1. tetragonal BeSr2Ge2O7 [P-42_1m, tetragonal]: r2SCAN shifted to the HSE06 gap index of refraction at 589 nm for light polarized perpendicular to the c-axis 1.72, refractive index at 589 nm for light polarized along c 1.77
2. triclinic Cr3In2F8 [P-1, triclinic]: r2SCAN+U+rVV10 ⟨q_Bader⟩(In) 0.88 e, ⟨q_Bader⟩(Cr) 1.54 e, ⟨q_Bader⟩(F) -0.80 e
3. Ti2Pt8Si [Immm]: r2SCAN optical dielectric constant (real part, 633 nm) 11, absorptive part ε2 of the complex permittivity for 633 nm light 31
4. monoclinic MoMgLa2O6 [P2_1/c, monoclinic]: r2SCAN+U electron DOS effective mass 10 m_e, effective density of states in the conduction band at room temperature 8e+20 cm⁻³, CB1–CB2 separation within the CBM spin channel 0.00 eV, mh 6.3 m_e, mdh* 7.4 m_e, NV (300 K) 5.1e+20 cm⁻³
5. orthorhombic AlSe2H [Pma2, orthorhombic]: r2SCAN+rVV10 hull distance 10 meV per atom, cohesive energy per atom 3.49 eV per atom, volumetric mass density 3.58 g/cm^3
6. orthorhombic InY4Si3 [Pmm2, orthorhombic]: r2SCAN E_form -0.79 eV per atom
7. monoclinic BeCuF5 [C2/c, monoclinic]: r2SCAN shifted to the HSE06 gap long-wavelength refractive index 1.67, high-frequency relative permittivity 2.80, real part of the complex refractive index at 589 nm 1.74, static electronic birefringence 0.153, optical anisotropy Δn (589 nm) 0.204, Abbe no. 12
8. triclinic PdAsF6Br [P1, triclinic]: r2SCAN+rVV10 hull distance 92 meV per atom, cohesive energy per atom 3.34 eV per atom, volumetric mass density 4.51 g/cm^3
9. rhombohedral WCrF6 [R-3, rhombohedral]: r2SCAN+U shifted to the HSE06 gap calculated absorption onset relative to the band gap 1.08 eV, direct absorption onset at α = 10 μm⁻¹ 3.42 eV, direct optical absorption coefficient α at λ = 589 nm 0.00 per μm, ideal solar conversion efficiency of a 0.5 micron thick PV cell without phonon-assisted absorption 1.3 %
10. trigonal BaAgLiF6 [P312, trigonal]: r2SCAN paramagnetic Curie–Weiss temperature -4.6 K
11. tetragonal InPd2Lu2 [P4/mbm, tetragonal]: r2SCAN ε2^inter(0.5 eV) 100, ε2^inter(0.75 eV) 61, ε2^inter(1 eV) 41, ε2^inter(1.25 eV) 25, ε2^inter(1.5 eV) 20, ε2^inter(2 eV) 12
12. tetragonal MnSr2SbO6 [I4/m, tetragonal]: r2SCAN+U mean atomic volume 12.5 A^3/atom
13. monoclinic PaBa2P3 [C2/m, monoclinic]: r2SCAN+rVV10 dNN(Pa–P) 2.81 Å, dNN(Ba–P) 3.09 Å
14. orthorhombic AuPd6Fe5 [Immm, orthorhombic]: r2SCAN electronic DOS at the Fermi energy 0.55 per eV per atom
15. triclinic Cu2TlK2Cl6 [P-1, triclinic]: r2SCAN+rVV10 net spin moment μS from a spin-orbit calculation 0.99 μB per formula unit
16. MgNi6Si4 [P-6m2]: r2SCAN mean Bader basin volume V_Bader of Mg 5.6 Å^3, mean Bader basin volume V_Bader of Ni 12.5 Å^3, mean Bader basin volume V_Bader of Si 12.9 Å^3